Computed values

crystal	space group	system	method	remark	result
monoclinic HfO2	P2_1/c, no. 14	calcium–vacancy complex (Ca_Hf–V_O), charge +1, spin 1/2, on the O site with 3 Hf at a mean 2.08 Å, about C1 symmetry, nucleus: O with 2 Hf at 2.12 to 2.23 Å and 1 Ca at 2.26 Å, with the most spin	r²SCAN on HSE06 geometries	this charge is never the stable one	¹⁷O quadrupole coupling constant -12.7 MHz; ∫(ρ↑ − ρ↓) dV over the atom's Voronoi cell 0.728 electrons
Si(110), with one H on each top Si atom	-	Si atom (in SiH3; bonded to 3 H, and to Si of the surface) of the adsorbed product of the step Si-H* + SiH3(NiPr2) → Si-SiH3* + HNiPr2, coverage 0.80 per nm²	r²SCAN ΔSCF on r²SCAN+rVV10 geometries	its lab check passed, but had no case like this; the product may have lower forms	Si 2p3/2 core ionization energy (relative to the vacuum level of the surface with no adsorbate, calibrated using one experimental peak) 104.73 eV; ΔBE(Si 2p3/2) vs. the substrate peak 0.85 eV; Si 2p3/2 initial-state shift vs. the substrate line -0.23 eV; ΔBE_final(Si 2p3/2) vs. substrate peak 1.08 eV
amorphous ternary oxide containing indium and gallium in a mole ratio of 1 to 5	-	O atom (bonded to 1 In and 2 Ga; 3.20 Å from the defect) at an O vacancy (charge +2; the missing O was bonded to 3 Ga; nearest metals Ga at 1.6 Å, Ga at 2.0 Å, Ga at 2.1 Å, In at 2.9 Å and Ga at 3.6 Å)	r²SCAN	not checked against measurements; a learned potential made the glass; without the cell's charged background, about 0.2 eV higher per unit of positive charge; with the core hole its sign may differ	initial-state contribution to the O 1s binding energy shift from the average over O atoms in the defect-free film -0.58 eV; O 1s binding energy shift in the initial-state approximation, relative to the same atom without the defect -0.26 eV
reaction W((CH3)3CN)2(N(CH3)2)2(g) + 12 HCHO(g) → W(s) + 6 C2H2(g) + 12 CO(g) + 21 H2(g) + 2 N2(g)	-	-	RPBE//rev-vdW-DF2	this method missed its lab check, putting depositions too far uphill	reaction energy from total electronic energies 22.02 eV; reaction free energy at 200 °C with each gas at 1 bar -0.46 eV; reaction free energy at 300 °C with each gas at 1 bar -4.18 eV; reaction free energy at 400 °C with each gas at 1 bar -7.95 eV
clean platinum (111) surface	-	ordered monolayer of the carboxylic acid C12H25NO2 (R-COOH → RCOO* + ½ H2, R = 11-aminoundecyl), 5 molecules per nm², 1 per cell	r²SCAN+rVV10 on rev-vdW-DF2 geometries	not checked against measurements	grafting energy per molecule from the vapour onto the ungrafted surface (favourable when negative) -1.36 eV; work function Φ of the uncoated substrate 5.84 eV
beta-Ga2O3	-	chlorine–nitrogen complex (Cl_O–N_O), charge +1, spin 1/2, on the O site with 3 Ga at a mean 1.91 Å and the O site with 3 Ga at a mean 1.87 Å, about C1 symmetry, nucleus: Ga with 3 O at 1.83 to 1.86 Å and 1 N at 1.89 Å, 1.89 Å from the atom with the most spin	HSE	the isotropic part lacks core polarization	isotropic hf interaction constant a of ⁶⁹Ga -119 MHz; b(⁶⁹Ga) (axial hf term, A∥ = a + 2b) 2.85 MHz
product complex of the gas-phase ligand exchange Mo(N(CH3)2)4 + AlH3 → MoH(N(CH3)2)3 + AlH2(N(CH3)2)	-	singlet	r²SCAN-D4//ωB97X-D3(BJ)	not checked against measurements	relative enthalpy at 298 K (vs. separated reactants) -140.7 kJ mol⁻¹
H transfer to the surface (SiH2Cl2* → SiHCl2* + H*) on the Si-terminated NiSi2(111) slab with a preadsorbed Ni layer of 15.6 atoms nm⁻²	-	1.15 nm² cell	harmonic transition-state theory on optB88-vdW//rev-vdW-DF2	the same calculation in rev-vdW-DF2 missed its lab check on clean surfaces' barriers; an adsorbed state may be short-lived; it may split as it lands	log10 of the forward rate constant in s⁻¹ at 200 °C 10.7; log10 of the forward rate constant in s⁻¹ at 300 °C 11.1; log10 of the forward rate constant in s⁻¹ at 400 °C 11.5
hydroxylated alpha-Al2O3 (0001) carrying 15.3 × 10¹⁴ bridging OH/cm²	-	band of the Al-O stretch of OH bonded to two Al (one mode per cell) at the reacting site before the step O-HfCl3* + H2O → O-HfCl2(OH)* + HCl (earlier: HfCl4 binds at O-H and loses Cl as HCl), 1.4 nm² cell	GGA-PBEsol	not checked against measurements; less sure, as it couples to atoms that were held; rough, from few k-points	IR intensity per cell summed over both in-plane directions 270 km/mol
pristine Ru(0001)	-	band of the C-H stretch of CH bonded to two C and Ru (4 modes per cell) at the reacting site after the step C5H5* → C5H4* + H* (earlier: Cp is adsorbed alone), 1.0 nm² cell	GGA-PBEsol	the product may have lower forms	⟨d⟩ of the stretching bonds 1.095 Å
amorphous ternary oxide containing indium and zinc in a mole ratio of 2 to 1	-	O atom (of a hydroxyl; neighbours Zn at 1.98 Å (which has 4 O), In at 2.09 Å (5 O), In at 2.52 Å (6 O); H at 0.977 Å; 0.98 Å from the defect) at interstitial H (charge -1; as a hydroxyl; nearest metals In at 2.4 Å, In at 2.5 Å, In at 2.6 Å, Zn at 2.6 Å and In at 2.9 Å)	LAK on r²SCAN geometries	such values missed their lab check; a learned potential made the glass; the structure isn't a minimum in HSE06; it may ionize in a larger cell; metals trap two of the electrons, and in HSE06 such forms are almost never as stable as charge +1; includes a lasting rearrangement of the glass	C_Q (e²qQ/h) of ¹⁷O -5.09 MHz; asymmetry ηQ of the quadrupole coupling tensor 0.59
arsenic vacancy (V_As) in the vicinity of the Al2O3/In0.5Ga0.5As(110) interface	-	3.1 Å into the In0.5Ga0.5As from interface 1, the upper (110) face of In0.5Ga0.5As against Al2O3, at a site bonded to 2 Ga + 2 In	r²SCAN	one site in one model; includes a wider rearrangement of the stack; not converged with the cell's size; the same calculation in HSE06 missed its lab check	Et − Ev (+1/0), In0.5Ga0.5As 0.03 eV